Q: What does HSE06 on r²SCAN geometries give for an O atom (bonded to 1 Ga and 3 Zn; 3.75 Å from the defect) at interstitial H (charge -1; as H on metal; nearest metals Zn at 1.6 Å, Zn at 1.7 Å, Ga at 2.3 Å, Zn at 2.9 Å and Zn at 3.0 Å) in amorphous 1:3:6 indium-gallium-zinc oxide (remark: such values missed their lab check; a learned potential made the glass; usually not the lowest form at this charge)?
A: The quadrupole coupling C_Q of ¹⁷O is 3.58 MHz.

Q: What does r²SCAN with semicore states give for an O atom (bonded to 1 Ga and 2 Zn at 1.86 to 1.96 Å) in amorphous InGaZnO4 (defect-free, quenched sample 4) (remark: such values missed their lab check; a learned potential made the glass)?
A: The quadrupole coupling C_Q of ¹⁷O is 5.53 MHz.

Q: What does DFT-r2SCAN give for an O atom (bonded to 2 In and 1 Ga; 2.71 Å from the defect) at interstitial H (charge -1; as H on metal; nearest metals In at 1.7 Å, In at 2.1 Å, In at 3.1 Å, In at 3.5 Å and Ga at 4.0 Å) in amorphous 3:1:1 indium-gallium-zinc oxide (remark: such values missed their lab check; a learned potential made the glass; usually not the lowest form at this charge; includes a lasting rearrangement of the glass)?
A: The quadrupole coupling C_Q of ¹⁷O is 5.95 MHz and the field-gradient asymmetry η is 0.41.

Q: What does DFT-r2SCAN give for an O atom (neighbours Zn at 1.94 Å (which has 4 O), In at 2.04 Å (5 O), In at 2.11 Å (6 O); 2.64 Å from the defect) at interstitial H (charge -1; as H on metal; nearest metals Ga at 1.6 Å, Ga at 2.9 Å, Ga at 3.1 Å, In at 3.2 Å and In at 3.2 Å) in amorphous In-Ga-Zn oxide (In:Ga:Zn = 1:4:1) (remark: such values missed their lab check; a learned potential made the glass; usually not the lowest form at this charge; includes a lasting rearrangement of the glass)?
A: The quadrupole coupling C_Q of ¹⁷O is 5.31 MHz and the field-gradient asymmetry η is 0.21.

Task: estimate the LAK on r²SCAN geometries result for an O atom (bonded to 2 Ga and 1 Zn; 2.96 Å from the defect) at an O vacancy holding one H (charge +1; as H on metal; the missing O was bonded to 1 Ga and 2 Zn; nearest metals Ga at 1.9 Å, Zn at 2.0 Å, Zn at 2.3 Å, In at 3.0 Å and Ga at 3.4 Å) in amorphous 5:1:3 indium-gallium-zinc oxide (remark: such values missed their lab check; a learned potential made the glass).
Answer: quadrupole coupling C_Q of ¹⁷O 5.37 MHz

Task: estimate the HSE06 on r²SCAN geometries result for an O atom (bonded to 1 In and 2 Zn; to 1 In and 3 Zn without the defect; 2.95 Å from the defect) at an O vacancy (charge 0; the missing O was bonded to 3 In and 1 Zn; nearest metals In at 1.9 Å, In at 2.2 Å, Zn at 2.3 Å, In at 2.3 Å and Zn at 3.2 Å) in amorphous 4:2:3 indium-gallium-zinc oxide (remark: such values missed their lab check; a learned potential made the glass; it may ionize in a larger cell).
Answer: quadrupole coupling C_Q of ¹⁷O 4.41 MHz

Task: estimate the r²SCAN with semicore states result for an O atom (bonded to 4 In at 2.14 to 2.22 Å) in amorphous 10:1:1 indium-gallium-zinc oxide (defect-free quenched configuration #3) (remark: such values missed their lab check; a learned potential made the glass; the sign means little, as η is near 1).
Answer: quadrupole coupling C_Q of ¹⁷O -1.60 MHz

Task: estimate the HSE06 on r²SCAN geometries result for an O atom (bonded to 3 In and 1 Zn; 3.49 Å from the defect) (the lower in coupling of 2 such) at an O vacancy (charge 0; the missing O was bonded to 1 In and 3 Zn; nearest metals Zn at 1.5 Å, Zn at 1.7 Å, Zn at 1.7 Å, Zn at 2.7 Å and In at 3.0 Å) in amorphous indium-zinc oxide (1:1 In:Zn) (remark: such values missed their lab check; a learned potential made the glass; it may ionize in a larger cell; includes a lasting rearrangement of the glass).
Answer: quadrupole coupling C_Q of ¹⁷O -2.26 MHz

Q: What does LAK on r²SCAN geometries give for an O atom (bonded to 3 In and 1 Zn at 2.02 to 2.27 Å) in amorphous 3:1:2 indium-gallium-zinc oxide (defect-free quenched configuration #5) (remark: such values missed their lab check; a learned potential made the glass)?
A: The quadrupole coupling C_Q of ¹⁷O is -0.97 MHz.

Q: What does DFT-r2SCAN give for an O atom (bonded to 1 In and 2 Ga at 1.84 to 2.18 Å) in amorphous 2:2:1 indium-gallium-zinc oxide (defect-free quenched configuration #8) (remark: such values missed their lab check; a learned potential made the glass)?
A: The quadrupole coupling C_Q of ¹⁷O is 5.32 MHz and the field-gradient asymmetry η is 0.19.

Q: What does LAK on r²SCAN geometries give for an O atom (bonded to 3 In and 1 Ga; 3.37 Å from the defect) at interstitial H (charge -1; as a hydroxyl; nearest metals In at 2.5 Å, In at 2.5 Å, In at 2.8 Å, In at 3.0 Å and In at 3.1 Å) in amorphous indium-gallium oxide (3:1 In:Ga) (remark: such values missed their lab check; a learned potential made the glass; it may ionize in a larger cell; metals trap two of the electrons, and in HSE06 such forms are almost never as stable as charge +1; includes a lasting rearrangement of the glass)?
A: The quadrupole coupling C_Q of ¹⁷O is -3.78 MHz.

Task: estimate the LAK on r²SCAN geometries result for an O atom (bonded to 3 Ga; 2.68 Å from the defect) at an O vacancy holding one H (charge +1; as H on metal; the missing O was bonded to 3 Ga; nearest metals Ga at 1.8 Å, Ga at 2.0 Å, Ga at 2.3 Å, Zn at 3.2 Å and Ga at 3.3 Å) in amorphous gallium-zinc oxide (2:1 Ga:Zn) (remark: such values missed their lab check; a learned potential made the glass).
Answer: quadrupole coupling C_Q of ¹⁷O 5.61 MHz

Q: What does LAK on r²SCAN geometries give for an O atom (neighbours Zn at 1.93 Å (which has 4 O), Zn at 1.95 Å (4 O), Zn at 1.99 Å (4 O), Zn at 2.03 Å (3 O); 2.96 Å from the defect) at an O vacancy (charge 0; the missing O was bonded to 1 In, 1 Ga and 1 Zn; nearest metals In at 1.1 Å, Zn at 1.8 Å, Ga at 2.9 Å, Zn at 3.1 Å and Zn at 3.3 Å) in amorphous 1:1:4 indium-gallium-zinc oxide (remark: such values missed their lab check; a learned potential made the glass)?
A: The quadrupole coupling C_Q of ¹⁷O is 1.35 MHz and the field-gradient asymmetry η is 0.25.

Q: What does LAK on r²SCAN geometries give for an O atom (bonded to 2 In and 1 Ga; to 2 In, 1 Ga and 1 Zn without the defect; 3.49 Å from the defect) at interstitial H (charge -1; as a hydroxyl; nearest metals Ga at 2.3 Å, In at 2.4 Å, In at 2.6 Å, Zn at 2.7 Å and In at 2.7 Å) in amorphous In-Ga-Zn oxide (In:Ga:Zn = 4:1:1) (remark: such values missed their lab check; a learned potential made the glass; metals trap two of the electrons, and in HSE06 such forms are almost never as stable as charge +1)?
A: The quadrupole coupling C_Q of ¹⁷O is 3.98 MHz.

Task: estimate the HSE06 on r²SCAN geometries result for an O atom (bonded to 2 Ga and 1 Zn; 3.08 Å from the defect) at an O vacancy (charge 0; the missing O was bonded to 2 Ga and 2 Zn; nearest metals Zn at 1.7 Å, Ga at 1.8 Å, Ga at 1.8 Å, Zn at 2.6 Å and Zn at 3.1 Å) in amorphous gallium-zinc oxide (1:1 Ga:Zn) (remark: such values missed their lab check; a learned potential made the glass).
Answer: quadrupole coupling C_Q of ¹⁷O 5.21 MHz

Q: What does HSE06 on r²SCAN geometries give for an O atom (bonded to 3 In and 1 Ga; 3.90 Å from the defect) at interstitial H (charge -1; as H on metal; nearest metals In at 1.8 Å, Ga at 2.6 Å, Zn at 2.7 Å, Zn at 2.7 Å and In at 2.7 Å) in amorphous 2:1:1 indium-gallium-zinc oxide (remark: such values missed their lab check; a learned potential made the glass; usually not the lowest form at this charge; includes a lasting rearrangement of the glass)?
A: The quadrupole coupling C_Q of ¹⁷O is 2.72 MHz.